[HSE06+SOC] cubic LiZnN (lithium zinc nitride) (space group F-43m, No. 216), p-type conduction: thermopower S with 1e+18 carriers/cm³ at 900 K = 750 μV/K, thermopower S with 1e+19 carriers/cm³ at 900 K = 552 μV/K, thermopower S with 1e+20 carriers/cm³ at 900 K = 355 μV/K, thermopower S with 1e+21 carriers/cm³ at 900 K = 170 μV/K
[HSE06+SOC] monoclinic La₂N₂S (space group C2/c, No. 15), p-type conduction: thermopower S with 1e+18 carriers/cm³ at 900 K = 707 μV/K, thermopower S with 1e+19 carriers/cm³ at 900 K = 528 μV/K, thermopower S with 1e+20 carriers/cm³ at 900 K = 331 μV/K, thermopower S with 1e+21 carriers/cm³ at 900 K = 145 μV/K
[r2SCAN+SOC] Ba3Bi2Te2S4 (space group R-3m), holes (remark: The undoped crystal's own electrons and holes change the coefficient by 10 μV/K or more up to 10¹⁸ per cm³ at 300 K, up to 10¹⁹ at 600 K and up to 10²⁰ at 900 K, and the second set's often at heavier doping and lower temperature too. Those values, of which some even have their sign reversed, hang on the gap, and on giving electrons and holes the same relaxation time. r2SCAN usually makes a gap too narrow. HSE06 gives these bands a gap of 0.33 eV): thermopower S with 1e+18 carriers/cm³ at 900 K = -116 μV/K, thermopower S with 1e+19 carriers/cm³ at 900 K = -8 μV/K, thermopower S with 1e+20 carriers/cm³ at 900 K = 120 μV/K, thermopower S with 1e+21 carriers/cm³ at 900 K = 34 μV/K
[r2SCAN+SOC] triclinic SrBa₃Sb₂O₉ (space group P-1, No. 2), p-type conduction (remark: The holes are so heavy that they may hop rather than move in bands, which the calculation assumes): thermopower S with 1e+18 carriers/cm³ at 900 K = 832 μV/K, thermopower S with 1e+19 carriers/cm³ at 900 K = 633 μV/K, thermopower S with 1e+20 carriers/cm³ at 900 K = 435 μV/K, thermopower S with 1e+21 carriers/cm³ at 900 K = 239 μV/K
[r2SCAN+SOC] rhombohedral MgSe (magnesium selenide) (space group R3m, No. 160), p-type conduction: thermopower S with 1e+18 carriers/cm³ at 900 K = 746 μV/K, thermopower S with 1e+19 carriers/cm³ at 900 K = 548 μV/K, thermopower S with 1e+20 carriers/cm³ at 900 K = 351 μV/K, thermopower S with 1e+21 carriers/cm³ at 900 K = 171 μV/K
[r2SCAN+SOC] rhombohedral PrBa₂SbO₆ (space group R-3, No. 148), electrons in the conduction band: thermopower S with 1e+18 carriers/cm³ at 900 K = -666 μV/K, thermopower S with 1e+19 carriers/cm³ at 900 K = -468 μV/K, thermopower S with 1e+20 carriers/cm³ at 900 K = -273 μV/K, thermopower S with 1e+21 carriers/cm³ at 900 K = -105 μV/K
[r2SCAN+SOC] Sr4AsNTe (space group Cmcm), holes (remark: The undoped crystal's own electrons and holes change the coefficient by 10 μV/K or more up to 10¹⁸ per cm³ at 600 K and up to 10¹⁹ at 900 K, and the second set's often at heavier doping and lower temperature too. Those values hang on the gap, and on giving electrons and holes the same relaxation time. r2SCAN usually makes a gap too narrow. HSE06 gives these bands a gap of 1.13 eV): thermopower S with 1e+18 carriers/cm³ at 900 K = 120 μV/K, thermopower S with 1e+19 carriers/cm³ at 900 K = 447 μV/K, thermopower S with 1e+20 carriers/cm³ at 900 K = 278 μV/K, thermopower S with 1e+21 carriers/cm³ at 900 K = 112 μV/K
[r2SCAN+SOC] orthorhombic AuK₂P (space group Cmcm, No. 63), p-type conduction (remark: The undoped crystal's own electrons and holes change the coefficient by 10 μV/K or more up to 10¹⁹ per cm³ at 900 K, and the second set's often at heavier doping and lower temperature too. Those values hang on the gap, and on giving electrons and holes the same relaxation time. r2SCAN usually makes a gap too narrow. HSE06 gives these bands a gap of 1.41 eV): thermopower S with 1e+18 carriers/cm³ at 900 K = 185 μV/K, thermopower S with 1e+19 carriers/cm³ at 900 K = 576 μV/K, thermopower S with 1e+20 carriers/cm³ at 900 K = 389 μV/K, thermopower S with 1e+21 carriers/cm³ at 900 K = 195 μV/K
[HSE06+SOC] pyrite-type nickel diarsenide (space group Pa-3, No. 205), p-type conduction: thermopower S with 1e+18 carriers/cm³ at 900 K = 53 μV/K, thermopower S with 1e+19 carriers/cm³ at 900 K = 53 μV/K, thermopower S with 1e+20 carriers/cm³ at 900 K = 55 μV/K, thermopower S with 1e+21 carriers/cm³ at 900 K = 61 μV/K
[r2SCAN+SOC] tetragonal BeZnSe₂ (space group P-4m2, No. 115), p-type conduction: thermopower S with 1e+18 carriers/cm³ at 900 K = 658 μV/K, thermopower S with 1e+19 carriers/cm³ at 900 K = 461 μV/K, thermopower S with 1e+20 carriers/cm³ at 900 K = 275 μV/K, thermopower S with 1e+21 carriers/cm³ at 900 K = 129 μV/K
[r2SCAN+SOC] orthorhombic dicalcium stannide, electrons in the conduction band (remark: The undoped crystal's own electrons and holes change the coefficient by 10 μV/K or more up to 10¹⁹ per cm³ at 600 K and up to 10²⁰ at 900 K, and the second set's often at heavier doping and lower temperature too. Those values hang on the gap, and on giving electrons and holes the same relaxation time. r2SCAN usually makes a gap too narrow. HSE06 gives these bands a gap of 0.37 eV): thermopower S with 1e+18 carriers/cm³ at 900 K = -84 μV/K, thermopower S with 1e+19 carriers/cm³ at 900 K = -179 μV/K, thermopower S with 1e+20 carriers/cm³ at 900 K = -251 μV/K, thermopower S with 1e+21 carriers/cm³ at 900 K = -110 μV/K
[r2SCAN+SOC] cubic Cd₃MgO₄ (space group P-43m, No. 215), p-type conduction (remark: The undoped crystal's own electrons and holes change the coefficient by 10 μV/K or more up to 10¹⁸ per cm³ at 600 K and up to 10¹⁹ at 900 K, and the second set's often at heavier doping and lower temperature too. Those values, of which some even have their sign reversed, hang on the gap, and on giving electrons and holes the same relaxation time. r2SCAN usually makes a gap too narrow. HSE06 gives these bands a gap of 1.83 eV): thermopower S with 1e+18 carriers/cm³ at 900 K = -252 μV/K, thermopower S with 1e+19 carriers/cm³ at 900 K = 557 μV/K, thermopower S with 1e+20 carriers/cm³ at 900 K = 489 μV/K, thermopower S with 1e+21 carriers/cm³ at 900 K = 291 μV/K
[r2SCAN+SOC] cubic Zn₃CdS₄ (space group P-43m, No. 215), electrons in the conduction band: thermopower S with 1e+18 carriers/cm³ at 900 K = -427 μV/K, thermopower S with 1e+19 carriers/cm³ at 900 K = -235 μV/K, thermopower S with 1e+20 carriers/cm³ at 900 K = -86 μV/K
[HSE06+SOC] HfSn2F8 (space group C2/m), holes: thermopower S with 1e+18 carriers/cm³ at 900 K = 748 μV/K, thermopower S with 1e+19 carriers/cm³ at 900 K = 550 μV/K, thermopower S with 1e+20 carriers/cm³ at 900 K = 354 μV/K, thermopower S with 1e+21 carriers/cm³ at 900 K = 169 μV/K
[r2SCAN+SOC] rhombohedral TbH₂Br (space group R-3m, No. 166), p-type conduction: thermopower S with 1e+18 carriers/cm³ at 900 K = 520 μV/K, thermopower S with 1e+19 carriers/cm³ at 900 K = 322 μV/K, thermopower S with 1e+20 carriers/cm³ at 900 K = 129 μV/K
[r2SCAN+SOC] orthorhombic WMg₂SrN₄ (space group Pmn2₁, No. 31), p-type conduction: thermopower S with 1e+18 carriers/cm³ at 900 K = 827 μV/K, thermopower S with 1e+19 carriers/cm³ at 900 K = 629 μV/K, thermopower S with 1e+20 carriers/cm³ at 900 K = 431 μV/K, thermopower S with 1e+21 carriers/cm³ at 900 K = 235 μV/K
[HSE06+SOC] monoclinic In₂Ag₂GeSe₆ (space group Cc, No. 9), p-type conduction: thermopower S with 1e+18 carriers/cm³ at 900 K = 731 μV/K, thermopower S with 1e+19 carriers/cm³ at 900 K = 536 μV/K, thermopower S with 1e+20 carriers/cm³ at 900 K = 341 μV/K, thermopower S with 1e+21 carriers/cm³ at 900 K = 162 μV/K
[r2SCAN+SOC] tetragonal Zn₂HgMgSe₄ (space group I-42m, No. 121), p-type conduction: thermopower S with 1e+18 carriers/cm³ at 900 K = 700 μV/K, thermopower S with 1e+19 carriers/cm³ at 900 K = 503 μV/K, thermopower S with 1e+20 carriers/cm³ at 900 K = 310 μV/K, thermopower S with 1e+21 carriers/cm³ at 900 K = 146 μV/K
[r2SCAN+SOC] tetragonal TiRb₃F₇ (space group P4/mbm, No. 127), p-type conduction (remark: The holes are so heavy that they may hop rather than move in bands, which the calculation assumes): thermopower S with 1e+18 carriers/cm³ at 900 K = 873 μV/K, thermopower S with 1e+19 carriers/cm³ at 900 K = 675 μV/K, thermopower S with 1e+20 carriers/cm³ at 900 K = 476 μV/K, thermopower S with 1e+21 carriers/cm³ at 900 K = 276 μV/K
[HSE06+SOC] rhombohedral LiNbO₂ (lithium niobite) (space group R3m, No. 160), electrons in the conduction band: thermopower S with 1e+18 carriers/cm³ at 900 K = -859 μV/K, thermopower S with 1e+19 carriers/cm³ at 900 K = -661 μV/K, thermopower S with 1e+20 carriers/cm³ at 900 K = -463 μV/K, thermopower S with 1e+21 carriers/cm³ at 900 K = -266 μV/K
[r2SCAN+SOC] Li2GeO3 (space group Cmc21), holes: thermopower S with 1e+18 carriers/cm³ at 900 K = 886 μV/K, thermopower S with 1e+19 carriers/cm³ at 900 K = 688 μV/K, thermopower S with 1e+20 carriers/cm³ at 900 K = 489 μV/K, thermopower S with 1e+21 carriers/cm³ at 900 K = 291 μV/K
[r2SCAN+SOC] monoclinic Bi₂Pd₃S₂ (space group C2/m, No. 12), electrons in the conduction band (remark: The undoped crystal's own electrons and holes change the coefficient by 10 μV/K or more up to 10²¹ per cm³ at 300 K, up to 10²¹ at 600 K and up to 10²¹ at 900 K, and the second set's often at heavier doping and lower temperature too. Those values hang on the overlap, and on giving electrons and holes the same relaxation time. r2SCAN can close a real gap. HSE06 gives these bands no gap): thermopower S with 1e+18 carriers/cm³ at 900 K = -15 μV/K, thermopower S with 1e+19 carriers/cm³ at 900 K = -15 μV/K, thermopower S with 1e+20 carriers/cm³ at 900 K = -15 μV/K, thermopower S with 1e+21 carriers/cm³ at 900 K = -9 μV/K
[HSE06+SOC] tetragonal Sr₂Sb (space group I4/mmm, No. 139), p-type conduction: thermopower S with 1e+18 carriers/cm³ at 900 K = -22 μV/K, thermopower S with 1e+19 carriers/cm³ at 900 K = -21 μV/K, thermopower S with 1e+20 carriers/cm³ at 900 K = -12 μV/K, thermopower S with 1e+21 carriers/cm³ at 900 K = 34 μV/K
[HSE06+SOC] rhombohedral YInO₃ (yttrium indium oxide) (space group R-3c, No. 167), electrons in the conduction band: thermopower S with 1e+18 carriers/cm³ at 900 K = -525 μV/K, thermopower S with 1e+19 carriers/cm³ at 900 K = -329 μV/K, thermopower S with 1e+20 carriers/cm³ at 900 K = -149 μV/K
[HSE06+SOC] kesterite ZnAg₂SiSe₄, p-type conduction: thermopower S with 1e+18 carriers/cm³ at 900 K = 773 μV/K, thermopower S with 1e+19 carriers/cm³ at 900 K = 574 μV/K, thermopower S with 1e+20 carriers/cm³ at 900 K = 377 μV/K, thermopower S with 1e+21 carriers/cm³ at 900 K = 185 μV/K
[HSE06+SOC] CuAu-type GaInP₂, p-type conduction: thermopower S with 1e+18 carriers/cm³ at 900 K = 659 μV/K, thermopower S with 1e+19 carriers/cm³ at 900 K = 462 μV/K, thermopower S with 1e+20 carriers/cm³ at 900 K = 272 μV/K, thermopower S with 1e+21 carriers/cm³ at 900 K = 117 μV/K
[r2SCAN+SOC] monoclinic Zr₂Lu₂O₇ (space group C2/m, No. 12), electrons in the conduction band: thermopower S with 1e+18 carriers/cm³ at 900 K = -550 μV/K, thermopower S with 1e+19 carriers/cm³ at 900 K = -353 μV/K, thermopower S with 1e+20 carriers/cm³ at 900 K = -169 μV/K, thermopower S with 1e+21 carriers/cm³ at 900 K = -63 μV/K
[HSE06+SOC] monoclinic Sc₅YN₆ (space group C2/m, No. 12), electrons in the conduction band: thermopower S with 1e+18 carriers/cm³ at 900 K = -554 μV/K, thermopower S with 1e+19 carriers/cm³ at 900 K = -400 μV/K, thermopower S with 1e+20 carriers/cm³ at 900 K = -210 μV/K, thermopower S with 1e+21 carriers/cm³ at 900 K = -67 μV/K
[HSE06+SOC] tetragonal Be₂TeSe (space group I-42d, No. 122), electrons in the conduction band: thermopower S with 1e+18 carriers/cm³ at 900 K = -616 μV/K, thermopower S with 1e+19 carriers/cm³ at 900 K = -419 μV/K, thermopower S with 1e+20 carriers/cm³ at 900 K = -228 μV/K, thermopower S with 1e+21 carriers/cm³ at 900 K = -80 μV/K
[HSE06+SOC] rhombohedral K₂Sn(OH)₆ (potassium hexahydroxostannate) (space group R-3, No. 148), p-type conduction (remark: The holes are so heavy that they may hop rather than move in bands, which the calculation assumes): thermopower S with 1e+18 carriers/cm³ at 900 K = 868 μV/K, thermopower S with 1e+19 carriers/cm³ at 900 K = 669 μV/K, thermopower S with 1e+20 carriers/cm³ at 900 K = 471 μV/K, thermopower S with 1e+21 carriers/cm³ at 900 K = 272 μV/K
[HSE06] Ho(OH)3 (space group P63/m), holes: thermopower S with 1e+18 carriers/cm³ at 900 K = 712 μV/K, thermopower S with 1e+19 carriers/cm³ at 900 K = 514 μV/K, thermopower S with 1e+20 carriers/cm³ at 900 K = 321 μV/K, thermopower S with 1e+21 carriers/cm³ at 900 K = 159 μV/K
[HSE06] trigonal Ge₃Si₂O₂₅P₆ (space group P-31c, No. 163), electrons in the conduction band: thermopower S with 1e+18 carriers/cm³ at 900 K = -578 μV/K, thermopower S with 1e+19 carriers/cm³ at 900 K = -381 μV/K, thermopower S with 1e+20 carriers/cm³ at 900 K = -191 μV/K, thermopower S with 1e+21 carriers/cm³ at 900 K = -40 μV/K